Computed values

the gas-phase dissociation SrCp2⁺ → SrCp + Cp⁺
functional: ωB97M-V//ωB97X-D3(BJ)
remark: not checked against measurements
ΔE_diss(0 K): 4.73 eV

gas-phase bond cleavage in RuH2(PF3)3⁻ yielding RuH(PF3)3 + H⁻
functional: ωB97M-V//ωB97X-D3(BJ)
remark: not checked against measurements
ΔE_diss(0 K): 4.58 eV

gas-phase dissociation As(SiMe3)Cl2⁻ → As(SiMe3)Cl⁻ + Cl
functional: ωB97M-V//ωB97X-D3(BJ)
remark: not checked against measurements
ΔE_diss(0 K): 3.12 eV

gas-phase dissociation SiCl(NHMe)⁺ → Si(NHMe) + Cl⁺
functional: ωB97M-V//ωB97X-D3(BJ)
remark: not checked against measurements
ΔE_diss(0 K): 8.79 eV

gas-phase dissociation MoCl3(OiPr)⁻ → MoCl3 + OiPr⁻
functional: ωB97M-V//ωB97X-D3(BJ)
remark: not checked against measurements
ΔE_diss(0 K): 4.08 eV

gas-phase reaction SiClI⁻ → SiI⁻ + Cl
functional: ωB97M-V//ωB97X-D3(BJ)
remark: not checked against measurements
ΔE_diss(0 K): 4.40 eV

gas-phase bond cleavage of the SO cation yielding S + O⁺
functional: ωB97M-V//ωB97X-D3(BJ)
remark: not checked against measurements; unsure, as CCSD(T) disagrees
ΔE_diss(0 K): 8.90 eV

gas-phase dissociation Si(nBu)Cl3⁻ → Si(nBu)Cl2 + Cl⁻
functional: ωB97M-V//ωB97X-D3(BJ)
remark: not checked against measurements
ΔE_diss(0 K): 1.56 eV

gas-phase dissociation SnMe3(OAc)⁺ → SnMe3 + OAc⁺ (rearranged)
functional: ωB97M-V//ωB97X-D3(BJ)
remark: not checked against measurements
ΔE_diss(0 K): 3.48 eV

gas-phase dissociation MoCp2Br2⁻ (in loosely held pieces) → MoCp2Br + Br⁻
functional: ωB97M-V//ωB97X-D3(BJ)
remark: not checked against measurements
ΔE_diss(0 K): 0.91 eV

anion fragmentation (AsH(CF3)⁻ → AsH + CF3⁻, gas phase)
functional: ωB97M-V//ωB97X-D3(BJ)
remark: not checked against measurements
ΔE_diss(0 K): 2.67 eV

gas-phase dissociation SnCl2(NHMe2)⁻ → SnCl(NHMe2)⁻ (as loosely held pieces) + Cl
functional: ωB97M-V//ωB97X-D3(BJ)
remark: not checked against measurements
ΔE_diss(0 K): 4.22 eV

the gas-phase dissociation TiCl2(OH)⁺ → TiCl2 + OH⁺
functional: ωB97M-V//ωB97X-D3(BJ)
remark: not checked against measurements
ΔE_diss(0 K): 9.16 eV

the gas-phase dissociation Ge(SiH3)3⁺ → Ge(SiH3)2⁺ + SiH3
functional: ωB97M-V//ωB97X-D3(BJ)
remark: not checked against measurements
ΔE_diss(0 K): 3.04 eV

OF2⁺ → OF⁺ + F (gas phase)
functional: ωB97M-V//ωB97X-D3(BJ)
remark: not checked against measurements
ΔE_diss(0 K): 1.38 eV

the gas-phase dissociation CF3CHFCHF2⁻ (much stretched) → CHF2CHCF3 + F⁻, parent molecule: 1,1,1,2,3,3-hexafluoropropane
functional: ωB97M-V//ωB97X-D3(BJ)
remark: not checked against measurements
ΔE_diss(0 K): 1.43 eV